DFT-PBEsol predicts that the (110) surface of GdN (Fm-3m) (10.4 Å film) has a surface energy γ of 1.96 J/m2.
DFT-r2SCAN predicts that a (111)-oriented film of elemental chromium (Cr) (≈7 Å thick, Cr → Mn substitution at the outermost Cr sites) (remark: doubtful) has a WF of 4.00 eV.
SevenNet-l3i5 (machine-learned potential) gives the (11-20) surface of YAlO3 (R-3c) (5.3 Å film) a surface energy γ of 1.09 J/m2.
PET-OMat-S (machine-learned potential) gives NiPd3GeSi3 (Pm) a bulk modulus K of 139 GPa.
DFT-r2SCAN gives Zr at the Hf position (site 1 of 2) in Hf$_2$Ti$_2$NbN$_5$ (hafnium titanium niobium nitride) (R3m) (doped with 16.7% zirconium) an a-axis lattice constant of 3.119 Å, a c-axis length of 37.92 Å, a mean distance between the dopant and its 6 nearest neighbours of 2.253 Å and a relative change in volume per atom of 0.173 %.
PET-MAD-S 1.6 (machine-learned potential) predicts that RbKGeF6 (P3m1) has a c$_{44}$ of 13.20 GPa, a Poisson's ratio from the Hill-averaged bulk and shear moduli of 0.275, a polycrystalline longitudinal elastic wave velocity v$_l$ of 3.756 km s⁻¹, a polycrystalline transverse sound velocity of 2.094 km s⁻¹ and a Debye temperature from elastic wave velocities of 282.6 K.
DFT-PBE predicts that Ge$_5$Si (100) (I$\bar{4}$m2) (4.0-Å-thick slab passivated with hydrogen) has a computed E$_{gap}$ of 1.83 eV.
DFT-PBE predicts that a (010) slab of Zr$_2$NiP (zirconium nickel phosphide) (P2$_1$/m) (5.5-Å-thick slab) has a near-Fermi-level density of states (DOS, window half-width ≈ 0.2 eV) of 1.167 states/eV per atom.
DFT-r2SCAN gives ordered NiGe$_{0.5}$Si$_{0.5}$ (100) (P2$_1$) (4.6-Å-thick slab) a WF of 4.65 eV.
DFT (LDA) predicts that a neutral Cr-on-Co antisite in Co$_2$CrSi (cobalt chromium silicide) (Fm$\bar{3}$m) (calculated in a cell of 32 atoms) (remark: doubtful) has an average outward displacement of the defect's nearest neighbors of -0.010 Å and a maximum change in position of a host atom of 0.058 Å.
PBE0 predicts that AlIn3P2Sb2 (Cm) (remark: doubtful: it includes the strain energy of another functional's geometry) has a ΔH$_{mix}$ relative to In$_2$PSb (Cm) and Al$_2$PSb (Cm) of 2.224 meV atom⁻¹.
DFT (LDA) predicts that a (10$\bar{1}$0) slab of lead monosulfide (PbS) (P6$_3$mc) (10.7-Å-thick slab) (remark: doubtful: it includes the strain energy of another functional's geometry) has a surface energy γ of 0.43 J/m2.
optB88-vdW gives ordered In$_{0.75}$Ga$_{0.25}$N (010) (Cm) (5.2-Å-thick slab) an E$_{vac}$ − E$_{CBM}$ of 4.84 eV.
WC gives Ru2Ni3PtAl6 (Cm) a computed E$_{gap}$ of 0.00 eV.
DFT-r2SCAN gives a (100) slab of In$_2$AlAs$_3$ (indium aluminum arsenide) (I$\bar{4}$m2) (10.5-Å-thick slab) an E$_{vac}$ − E$_{CBM}$ of 4.11 eV.
DFT-r2SCAN predicts that a neutral vacancy on the Al sublattice (6-fold site) in Mg$_3$Al$_2$O$_6$ (magnesium aluminum oxide) (R3m) (calculated in a cell of 44 atoms) has an average outward displacement of the defect's nearest neighbors of 0.276 Å and a maximum change in position of a host atom of 0.299 Å.
r2SCAN+D3(BJ) gives the Na-Zn-Ga compound Na$_6$ZnGa$_2$ (C2/m) a near-Fermi-level density of states (DOS, window half-width ≈ 0.4 eV) of 0.395 states/eV per atom.
Measurements on HfN (Fm-3m) find a formation enthalpy of -373.6 kJ/mol, or -1.936 eV/atom (298.15 K). DFT (LDA) gives hafnium(III) nitride (HfN) (P6$_3$/mmc) (remark: doubtful: it includes the strain energy of another functional's geometry) a formation energy per atom of -2.15 eV per atom.
MS2 predicts that ordered AlP$_{0.2}$As$_{0.8}$ (11$\bar{2}$0) (R3m) (6.0-Å-thick slab) has a computed smallest valence-to-conduction band gap at the same k-point of 0.590 eV.
DFT-PBE gives a (010) slab of CoPtSi$_2$ (cobalt platinum silicide) (Pmc2$_1$) (11.8-Å-thick slab) a near-Fermi-level density of states (DOS, window half-width ≈ 0.2 eV) of 0.312 states/eV per atom.
DFT-PBEsol gives W substituting for Ta in Ba2LaTaO6 (R-3) (1 in 4) an a-axis lattice constant of 6.112 Å, a c-axis length of 14.65 Å, a mean distance between the dopant and its 6 nearest neighbours of 1.958 Å and a relative change in volume per atom of -0.389 %.
r2SCAN+rVV10 gives the (11-20) surface of Ge2SiC (P3m1) (7.1 Å film) (remark: doubtful: it includes the strain energy of another functional's geometry) a surface energy γ of 0.92 J/m2.
DFT-PBE gives Al at the Si position (next to 4 Hf, 2 Si and 3 Ti) in ordered Hf$_{0.5}$Ti$_{0.5}$Si (P2$_1$/m) (doped with 12.5% aluminum) a near-Fermi-level density of states (DOS, window half-width ≈ 0.4 eV) of 0.409 states/eV per atom.
PET-OMat-S (machine-learned potential) predicts that CsK2GaCl6 (Fm-3m) has a cell volume per atom of 35.2 Å3/atom.
DFT-r2SCAN predicts that half-Heusler magnesium silver antimonide (110) (9.2-Å-thick slab) has a WF of 3.98 eV.
PBE+D3(BJ) predicts that ordered GaTeCl$_{0.5}$I$_{0.5}$ (P2/m) has a cell volume per atom of 31.2 Å3/atom.
DFT-PBE predicts that N at the O position (next to 2 Ru) in Sr$_2$TiRuO$_6$ (strontium titanium ruthenium oxide) (P4/mmm) (doped with 8.33% nitrogen) has a near-Fermi-level density of states (DOS, window half-width ≈ 0.4 eV) of 0.157 states/eV per atom.
DFT-PBE gives a (111) slab of vacancy-ordered double perovskite cesium hexachlorotellurate(IV) (18.7-Å-thick slab) a mean nearest-neighbour (NN) spacing of 2.830 Å, a slab thickness between the outermost nuclei of 15.53 Å and a minimum atomic pair distance r$_{min}$ of 2.555 Å.
HSE06@PBE gives SnSSe (Imma) a computed smallest valence-to-conduction band gap at the same k-point of 1.105 eV.
In the lab, undoped In0.5Ga0.5P (alloy, F-43m) shows a band gap of 1.9 eV (298 K, direct, random alloy (disordered Ga/In)). r2SCAN+rVV10 predicts that Sn at the Ga position in ordered In$_{0.5}$Ga$_{0.5}$P (Pmn2$_1$) (-2.25% biaxial strain in the (001) plane, 1/8 doping) has a computed largest gap near E$_F$ of 1.051 eV and a computed highest occupied to lowest unoccupied eigenvalue gap of 0.000 eV.
DFT-PBEsol predicts that chalcopyrite zinc tin diarsenide (110) (6.2-Å-thick slab) has a WF of 4.93 eV.
PBE+D3(BJ) gives a nanosheet of BiSb$_3$Te$_6$ (Cm) (3 layers thick) a mean nearest-neighbour (NN) spacing of 3.029 Å, an out-of-plane distance between the outermost atoms of 27.58 Å and an average interlayer distance d of 10.07 Å.